First-principles data

Formula	Symmetry	System	Method	Result
B4Nb3	C2/m	Nb-site Ag (Ag(Nb)) (12-fold site), site fraction 1/15	PBEsol+DMFT	maximum dynamically screened moment of a d shell in the paramagnetic state 0.075 μB; instantaneous d-shell moment (maximum over sites) 1.683 μB
CrMn3Te8	R-3m	-	PBEsol+DMFT	maximum dynamically screened moment of a d shell in the paramagnetic state 3.260 μB; instantaneous d-shell moment (maximum over sites) 3.492 μB
NbMoIr3Co3	Amm2	-	PBEsol+DMFT	maximum dynamically screened moment of a d shell in the paramagnetic state 0.399 μB; instantaneous d-shell moment (maximum over sites) 1.779 μB; mass enhancement m*/m 1.550
Al7Co2Fe2 (010) surface	C2/m	t_film = 3.7 Å	PBEsol+DMFT	maximum dynamically screened moment of a d shell in the paramagnetic state 0.814 μB; instantaneous d-shell moment (maximum over sites) 1.841 μB; mass enhancement m*/m 2.011
ε-indium monoselenide	P-6m2	Se-site Cr (Cr(Se)) (site 1 of 2), site fraction 1/16	PBEsol+DMFT	maximum dynamically screened moment of a d shell in the paramagnetic state 4.608 μB; instantaneous d-shell moment (maximum over sites) 4.655 μB
Mn2ZnGa	Fm-3m	-	PBEsol+DMFT	maximum dynamically screened moment of a d shell in the paramagnetic state 2.558 μB; instantaneous d-shell moment (maximum over sites) 2.962 μB
Pd2Ge	I4/mmm	-	PBEsol+DMFT	maximum dynamically screened moment of a d shell in the paramagnetic state 0.000 μB; instantaneous d-shell moment (maximum over sites) 0.754 μB
BaCuK2N6O12	Fmmm	neutral O vacancy defect (Vac(O)) (site 3 of 3), supercell size: 44 atoms	PBEsol+DMFT	maximum dynamically screened moment of a d shell in the paramagnetic state 0.000 μB; instantaneous d-shell moment (maximum over sites) 0.220 μB
orthorhombic LaTiO3	Pnma	Sc substituting for La, 1 in 8	PBEsol+DMFT	maximum dynamically screened moment of a d shell in the paramagnetic state 0.527 μB; instantaneous d-shell moment (maximum over sites) 1.352 μB
MgH6Cu3O6Cl2	P-3m1	-	PBEsol+DMFT	maximum dynamically screened moment of a d shell in the paramagnetic state 0.882 μB; instantaneous d-shell moment (maximum over sites) 0.948 μB
FePtSc2	Fm-3m	-	PBEsol+DMFT	maximum dynamically screened moment of a d shell in the paramagnetic state 0.342 μB; instantaneous d-shell moment (maximum over sites) 1.701 μB
η-carbide-type Cu3OTi3	-	-	PBEsol+DMFT	maximum dynamically screened moment of a d shell in the paramagnetic state 0.302 μB; instantaneous d-shell moment (maximum over sites) 1.641 μB
Heusler AlCu2Ti	-	-	PBEsol+DMFT	maximum dynamically screened moment of a d shell in the paramagnetic state 0.140 μB; instantaneous d-shell moment (maximum over sites) 1.661 μB
copper(II) oxide (CuO)	I4/m	(100) surface plane, t_film = 3.4 Å	PBEsol+DMFT	maximum dynamically screened moment of a d shell in the paramagnetic state 0.893 μB; instantaneous d-shell moment (maximum over sites) 0.956 μB
D03 Fe3Ga	Fm-3m	Ni substituting for Ga, 25% Ni	PBEsol+DMFT	maximum dynamically screened moment of a d shell in the paramagnetic state 2.292 μB; instantaneous d-shell moment (maximum over sites) 2.587 μB
Ru2SiW	-	(110) film, ≈8-Å-thick layer with the outermost Ru substituted by Fe, indices in the ordered crystal's lattice basis	PBEsol+DMFT	maximum dynamically screened moment of a d shell in the paramagnetic state 1.062 μB; instantaneous d-shell moment (maximum over sites) 2.012 μB; mass enhancement m*/m 1.915